Task: estimate the r²SCAN+rVV10 result for the zirconium titanium telluride ZrTi4Te8 (R-3m).
Answer: plasma frequency 2.38 eV, root-mean-square Fermi velocity 3.83 ×10⁵ m/s, ρ_0λ product 36.0 ×10⁻¹⁶ Ω m², minimum plasma frequency 2.20 eV, maximum plasma frequency 2.47 eV and resistivity–mean free path product along the best axis 32.2 ×10⁻¹⁶ Ω m²

Task: estimate the r2SCAN meta-GGA result for YbTl3 (Pm-3m).
Answer: plasma frequency 6.94 eV, root-mean-square Fermi velocity 8.96 ×10⁵ m/s and ρ_0λ product 9.39 ×10⁻¹⁶ Ω m²

Q: What does r2SCAN meta-GGA give for intermetallic LaAcSn6 (P4/mmm)?
A: The plasma frequency is 6.64 eV, the root-mean-square Fermi velocity is 8.92 ×10⁵ m/s, the ρ_0λ product is 11.0 ×10⁻¹⁶ Ω m², the minimum plasma frequency is 6.53 eV, the maximum plasma frequency is 6.86 eV and the resistivity–mean free path product along the best axis is 10.5 ×10⁻¹⁶ Ω m².

Task: estimate the r2SCAN meta-GGA result for the barium scandium germanide BaScGe (P4/nmm).
Answer: plasma frequency 1.88 eV, root-mean-square Fermi velocity 3.18 ×10⁵ m/s, ρ_0λ product 46.1 ×10⁻¹⁶ Ω m², minimum plasma frequency 1.81 eV, maximum plasma frequency 1.92 eV and resistivity–mean free path product along the best axis 45.4 ×10⁻¹⁶ Ω m²

Q: What does r²SCAN+rVV10 give for K2Sc2Bi2Se (I4/mmm)?
A: The plasma frequency is 1.57 eV, the root-mean-square Fermi velocity is 4.18 ×10⁵ m/s, the ρ_0λ product is 86.7 ×10⁻¹⁶ Ω m², the minimum plasma frequency is 1.38 eV, the maximum plasma frequency is 1.65 eV and the resistivity–mean free path product along the best axis is 80.7 ×10⁻¹⁶ Ω m².

Task: estimate the r2SCAN meta-GGA result for the dysprosium iridium germanide Dy2Ir3Ge5 (Ibam).
Answer: plasma frequency 2.53 eV, root-mean-square Fermi velocity 3.58 ×10⁵ m/s, ρ_0λ product 30.7 ×10⁻¹⁶ Ω m², minimum plasma frequency 2.47 eV, maximum plasma frequency 2.61 eV and resistivity–mean free path product along the best axis 28.5 ×10⁻¹⁶ Ω m²

Task: estimate the r2SCAN meta-GGA result for MgPd6Bi (P4/mmm).
Answer: plasma frequency 3.87 eV, root-mean-square Fermi velocity 4.05 ×10⁵ m/s, ρ_0λ product 16.2 ×10⁻¹⁶ Ω m², minimum plasma frequency 3.81 eV, maximum plasma frequency 3.90 eV and resistivity–mean free path product along the best axis 15.6 ×10⁻¹⁶ Ω m²

Q: What does r²SCAN+rVV10 give for the nickel gallium telluride Ni2GaTe3 (P-3m1)?
A: The plasma frequency is 3.27 eV, the root-mean-square Fermi velocity is 5.14 ×10⁵ m/s, the ρ_0λ product is 25.4 ×10⁻¹⁶ Ω m², the minimum plasma frequency is 2.56 eV, the maximum plasma frequency is 3.58 eV and the resistivity–mean free path product along the best axis is 21.6 ×10⁻¹⁶ Ω m².

Q: What does r2SCAN meta-GGA give for intermetallic VNiRhPt (I-4m2)?
A: The plasma frequency is 3.89 eV, the root-mean-square Fermi velocity is 3.05 ×10⁵ m/s, the ρ_0λ product is 11.2 ×10⁻¹⁶ Ω m², the minimum plasma frequency is 3.85 eV, the maximum plasma frequency is 3.90 eV and the resistivity–mean free path product along the best axis is 10.5 ×10⁻¹⁶ Ω m².

Task: estimate the r2SCAN meta-GGA result for intermetallic Hf7Co2Bi2 (Imm2).
Answer: plasma frequency 3.62 eV, root-mean-square Fermi velocity 3.76 ×10⁵ m/s, ρ_0λ product 14.7 ×10⁻¹⁶ Ω m², minimum plasma frequency 1.42 eV, maximum plasma frequency 5.86 eV and resistivity–mean free path product along the best axis 5.81 ×10⁻¹⁶ Ω m²

Q: What does r2SCAN meta-GGA give for the calcium copper nitride Ca2CuN2 (I4/mmm)?
A: The plasma frequency is 1.89 eV, the root-mean-square Fermi velocity is 1.83 ×10⁵ m/s, the ρ_0λ product is 32.1 ×10⁻¹⁶ Ω m², the minimum plasma frequency is 1.83 eV, the maximum plasma frequency is 1.92 eV and the resistivity–mean free path product along the best axis is 32.1 ×10⁻¹⁶ Ω m².

Q: What does r2SCAN meta-GGA give for V2Ni8As (C2/m)?
A: The plasma frequency is 2.06 eV, the root-mean-square Fermi velocity is 1.42 ×10⁵ m/s, the ρ_0λ product is 18.7 ×10⁻¹⁶ Ω m², the minimum plasma frequency is 1.74 eV, the maximum plasma frequency is 2.29 eV and the resistivity–mean free path product along the best axis is 15.1 ×10⁻¹⁶ Ω m².

Task: estimate the r2SCAN meta-GGA result for intermetallic Ni3RhIr (P-1).
Answer: plasma frequency 4.60 eV, root-mean-square Fermi velocity 3.14 ×10⁵ m/s, ρ_0λ product 8.33 ×10⁻¹⁶ Ω m², minimum plasma frequency 4.07 eV, maximum plasma frequency 5.35 eV and resistivity–mean free path product along the best axis 6.65 ×10⁻¹⁶ Ω m²

Q: What does r²SCAN+rVV10 give for the barium strontium arsenide Ba5SrAs4 (Immm)?
A: The plasma frequency is 0.26 eV, the root-mean-square Fermi velocity is 2.44 ×10⁵ m/s, the minimum plasma frequency is 0.18 eV and the maximum plasma frequency is 0.34 eV.

Task: estimate the r2SCAN meta-GGA result for the yttrium magnesium antimonide YMg14Sb (Amm2).
Answer: plasma frequency 3.89 eV, root-mean-square Fermi velocity 5.79 ×10⁵ m/s, ρ_0λ product 20.5 ×10⁻¹⁶ Ω m², minimum plasma frequency 3.10 eV, maximum plasma frequency 4.33 eV and resistivity–mean free path product along the best axis 16.8 ×10⁻¹⁶ Ω m²

Task: estimate the r²SCAN+rVV10 result for the barium strontium rhodium germanide BaSrRh2Ge2 (P4mm).
Answer: plasma frequency 2.69 eV, root-mean-square Fermi velocity 3.88 ×10⁵ m/s, ρ_0λ product 27.6 ×10⁻¹⁶ Ω m², minimum plasma frequency 2.47 eV, maximum plasma frequency 3.07 eV and resistivity–mean free path product along the best axis 21.4 ×10⁻¹⁶ Ω m²